an O vacancy in amorphous InGaZnO4, mean over 7 sites with 2 Ga + 1 Zn around the O site by hybrid DFT (HSE06) (remark: a learned potential made the glass; not checked against measurements) => lowest single-hop barrier (charge +2, the vacancy moves) 0.84 eV